Simulation summary

Formula; Symmetry; Method; Result
Ca5Ga2Al; I4/mcm, No. 140; r2SCAN; "field gradient Vzz (Ga) -7.36 ×10²¹ V/m²; field gradient's asymmetry (Ga) 0.21; quadrupole coupling size (Ga) 30.4 MHz; highest NQR line (Ga) 15.3 MHz; field gradient Vzz (Al) 0.45 ×10²¹ V/m²; field gradient's asymmetry (Al) 0.00"
Ba6AsTe2I3; C2/m; r²SCAN+rVV10; "field gradient Vzz (As) 1.96 ×10²¹ V/m²; field gradient's asymmetry (As) 0.19; quadrupole coupling size (As) 14.7 MHz; highest NQR line (As) 7.41 MHz; field gradient Vzz (Te) 2.53 ×10²¹ V/m²; field gradient's asymmetry (Te) 0.01"
LaIr2In5; Immm, No. 71; r2SCAN; "field gradient Vzz (La) 19.0 ×10²¹ V/m²; field gradient's asymmetry (La) 0.37; quadrupole coupling size (La) 94.8 MHz; highest NQR line (La) 20.0 MHz"
Mn3Te2Se2; C2/m, No. 12; r2SCAN; "field gradient Vzz (Te) -14.6 ×10²¹ V/m²; field gradient's asymmetry (Te) 0.63; field gradient Vzz (Se) 4.39 ×10²¹ V/m²; field gradient's asymmetry (Se) 0.10"
AgCuF3; C2/c, No. 15; r²SCAN+U; "field gradient Vzz (Ag) -3.72 ×10²¹ V/m²; field gradient's asymmetry (Ag) 0.67; field gradient Vzz (Cu) -22.3 ×10²¹ V/m²; field gradient's asymmetry (Cu) 0.58; quadrupole coupling size (Cu) 119 MHz; highest NQR line (Cu) 62.5 MHz"
Na4CrRh3S8; R-3m; r2SCAN; "field gradient Vzz (Cr) 1.70 ×10²¹ V/m²; field gradient's asymmetry (Cr) 0.00; quadrupole coupling size (Cr) 6.17 MHz; highest NQR line (Cr) 3.08 MHz; field gradient Vzz (Rh) 2.28 ×10²¹ V/m²; field gradient's asymmetry (Rh) 0.79"
Ir2In2Ga; Ibam, No. 72; r2SCAN; "field gradient Vzz (In) 20.0 ×10²¹ V/m²; field gradient's asymmetry (In) 0.95; quadrupole coupling size (In) 373 MHz; highest NQR line (In) 57.3 MHz; field gradient Vzz (Ga) 12.6 ×10²¹ V/m²; field gradient's asymmetry (Ga) 0.81"
YNi2P2; I4/mmm, No. 139; r2SCAN; "field gradient Vzz (Y) -1.67 ×10²¹ V/m²; field gradient's asymmetry (Y) 0.00; field gradient Vzz (Ni) 1.24 ×10²¹ V/m²; field gradient's asymmetry (Ni) 0.00; quadrupole coupling size (Ni) 4.84 MHz; highest NQR line (Ni) 2.42 MHz"
Ba2CdPaS5; Cmc2_1, No. 36; r²SCAN+rVV10; "field gradient Vzz (Cd) 17.9 ×10²¹ V/m²; field gradient's asymmetry (Cd) 0.41"
Sc5RuIn4; P4/mmm, No. 123; r2SCAN; "field gradient Vzz (Ru) 8.98 ×10²¹ V/m²; field gradient's asymmetry (Ru) 0.00; quadrupole coupling size (Ru) 99.9 MHz; highest NQR line (Ru) 30.0 MHz"
Cs2HPO3; Pnma, No. 62; r2SCAN; "field gradient Vzz (H) 1.54 ×10²¹ V/m²; field gradient's asymmetry (H) 0.01; quadrupole coupling size (H) 0.107 MHz; highest NQR line (H) 0.080 MHz; field gradient Vzz (P) 2.85 ×10²¹ V/m²; field gradient's asymmetry (P) 0.08"
ScRhGa4; Cmcm, No. 63; r2SCAN; "field gradient Vzz (Sc) 2.36 ×10²¹ V/m²; field gradient's asymmetry (Sc) 0.46; quadrupole coupling size (Sc) 12.6 MHz; highest NQR line (Sc) 2.64 MHz; field gradient Vzz (Rh) 4.87 ×10²¹ V/m²; field gradient's asymmetry (Rh) 0.20"
HfCr2Ga4; I4/mmm, No. 139; r2SCAN; "field gradient Vzz (Hf) 12.1 ×10²¹ V/m²; field gradient's asymmetry (Hf) 0.00; quadrupole coupling size (Hf) 983 MHz; highest NQR line (Hf) 211 MHz; field gradient Vzz (Cr) -1.63 ×10²¹ V/m²; field gradient's asymmetry (Cr) 0.00"
YRuP; Pnma, No. 62; r2SCAN; "field gradient Vzz (P) 1.51 ×10²¹ V/m²; field gradient's asymmetry (P) 0.12"
SrPdAs; I41md; r2SCAN; "field gradient Vzz (Sr) -1.09 ×10²¹ V/m²; field gradient's asymmetry (Sr) 0.01; quadrupole coupling size (Sr) 8.02 MHz; highest NQR line (Sr) 1.34 MHz; field gradient Vzz (As) -5.46 ×10²¹ V/m²; field gradient's asymmetry (As) 0.43"
pyrite platinum pernitride; -; r2SCAN; "field gradient Vzz (N) 5.69 ×10²¹ V/m²; field gradient's asymmetry (N) 0.00; quadrupole coupling size (N) 2.81 MHz; highest NQR line (N) 2.11 MHz"